Calculated properties

## amorphous In-Zn-O with In:Zn = 1:5, O atom (bonded to 1 In and 3 Zn; 3.76 Å from the defect) at an O vacancy (charge 0; the missing O was bonded to 1 In and 3 Zn; nearest metals Zn at 1.7 Å, Zn at 1.9 Å, Zn at 2.0 Å, In at 2.6 Å and Zn at 3.1 Å)
r2SCAN results
remark: not checked against measurements; a learned potential made the glass; it may ionize in a larger cell; with the core hole its sign may differ
initial-state O 1s core-level binding energy shift relative to the O average in the defect-free film: -0.43 eV
initial-state ΔBE(O 1s) vs. the same atom without the defect: -0.12 eV

## amorphous Ga-Zn-O with Ga:Zn = 5:1, O atom (bonded to 3 Ga; 3.23 Å from the defect) at interstitial H (charge +1; as a hydroxyl; nearest metals Ga at 2.4 Å, Ga at 2.4 Å, Ga at 2.4 Å, Ga at 2.5 Å and Ga at 2.9 Å)
r2SCAN results
remark: not checked against measurements; a learned potential made the glass; without the cell's charged background, about 0.2 eV higher per unit of positive charge; with the core hole its sign may differ
initial-state O 1s core-level binding energy shift relative to the O average in the defect-free film: 0.49 eV
initial-state ΔBE(O 1s) vs. the same atom without the defect: 0.12 eV

## zinc-blende Si0.5Ge0.5, complex formed by a Si vacancy and substitutional Ga on the Si site, an ordered alloy, charge 0, spin 1/2, about C1 symmetry, nucleus: Ge with 3 Si at 2.42 to 2.51 Å, 3.71 Å from the atom with the most spin
PBEsol on HSE06 geometries results
remark: rough, as it's sensitive to the k-mesh; the isotropic part lacks core polarization
isotropic ⁷³Ge hyperfine constant: -22.3 MHz
b(⁷³Ge) (hyperfine tensor with A∥ = a + 2b): -1.52 MHz

## F-43m phase of GaSb with Te-for-Sb substitution at 6.25% of the Sb positions (doping level 1.1×10²¹ cm⁻³), regular array of uncharged dopant atoms, r2SCAN+rVV10-optimized cell of the undoped host, spin-orbit effects omitted
TASK on r²SCAN geometries results
remark: not checked against measurements
number of conduction electrons per impurity atom: 1

## N vacancy plus H close to the interface between Al2O3 and the (0001) face of GaN, depth 4.1 Å in the GaN, Ga-polar (0001) face against Al2O3, interface 1
HSE06 results
remark: one site in one model; the passivant doesn't stay bonded at the defect; its depth differs with its charge
net spin polarization N↑ − N↓ in charge state +3: 1 μ_B
shortest bond distance from the H atom, to a neighbouring N, charge state +3: 1.008 Å
partial charge of the hydrogen atom from intrinsic atomic orbitals, charge state +3: 0.25 e
largest Hirshfeld-projected spin on any one atom, an Ga atom, charge state +3: 0.21 μ_B

## Mn_Ru defect 2.3 Å below the Ru(10-11) surface
r²SCAN+rVV10 on rescaled rev-vdW-DF2 geometries results
remark: the same calculation in rev-vdW-DF2 missed its lab check on pure metals
formation energy of substitutional Mn with respect to an isolated Mn atom and elemental solid Ru: -3.48 eV
ΔE_seg (this site minus the equivalent site at 4.4 Å depth): -0.07 eV

## clean Ge(001)-2×1, reaction Ge2H6(g) → Ge2H5* + H* (dissociative adsorption; Ge2H5 goes to the Sn atom and H to the Ge atom) at neighbouring atoms of two dimers in one row (bare Ge and bare Sn), 2.56 nm² cell
r²SCAN+rVV10 results
ZPE shift of the forward reaction barrier, from the adsorbed state: -0.10 eV
difference in zero-point energy between the transition state and the separated reactants: -0.10 eV
change in the pre-reaction adsorption energy on including ZPE: 0.01 eV
zero-point vibrational contribution to the energy of reaction, with the separated reactants as the zero of energy and the product as the final state: -0.01 eV

## bare Al(111) substrate, ordered monolayer of the carboxylic acid C12H22O2 (R-COOH → RCOO* + ½ H2, R = undec-10-enyl), 4.15 molecules/nm², 2 per cell
rev-vdW-DF2 results
remark: this kind of calculation missed its lab check
d_SAM (top uncoated-surface atom to top adsorbate atom, excl. H): 12.9 Å

## Ag_Al in NiAl(100) (Al termination, depth 2.9 Å)
r²SCAN+rVV10 on rescaled rev-vdW-DF2 geometries results
remark: the same calculation in rev-vdW-DF2 missed its lab check on pure metals
ΔE_seg (this site minus the equivalent site at 5.7 Å depth): -0.43 eV

## amorphous Ga-Zn-O with Ga:Zn = 1:1, Ga atom (bonded to 4 O; 3.51 Å from the defect) at interstitial H (charge -1; as H on metal; nearest metals Zn at 1.6 Å, Zn at 1.8 Å, Ga at 3.1 Å, Ga at 3.1 Å and Zn at 3.3 Å)
r2SCAN results
remark: not checked against measurements; a learned potential made the glass; usually not the lowest form at this charge; without the cell's charged background, about 0.2 eV higher per unit of positive charge; with the core hole its sign may differ
initial-state Ga 1s core-level binding energy shift relative to the Ga average in the defect-free film: -0.20 eV
initial-state ΔBE(Ga 1s) vs. the same atom without the defect: 0.08 eV

## Si diffusion along the coincidence interface between Ru (0001) and the Ti-terminated (111) face of TiN, 16:13 lattice match, 13.9° rotation, strains of 0.3% and 0.3% in TiN
PBEsol results
remark: the same calculation in r2SCAN missed its lab check; an idealized interface
segregation energy relative to the most stable site in bulk Ru (negative = favourable): -0.63 eV

## adsorbate-free Co(0001), C atom (in C5H5Co; bonded to H, 2 C and Co; one of 5 alike) of the adsorbed product of the step Co(C5H5)(CO)* → Co(C5H5)* + CO* (earlier: CoCp(CO)2 dissociates at its bond to CO), areal coverage of 1.19 per square nanometer
r²SCAN ΔSCF on r²SCAN+rVV10 geometries results
remark: not checked against measurements; the product may have lower forms
core-level C 1s binding-energy shift (relative to C bonded to H, 2 C and Co in gaseous CoCp(CO)2, after adding the adsorbate-free surface's work function): -2.01 eV
initial-state part of the C 1s shift (relative to C bonded to H, 2 C and Co in gaseous CoCp(CO)2, after adding the adsorbate-free surface's work function): 0.17 eV
final-state (screening) part of the C 1s shift (relative to C bonded to H, 2 C and Co in gaseous CoCp(CO)2, after adding the adsorbate-free surface's work function): -2.18 eV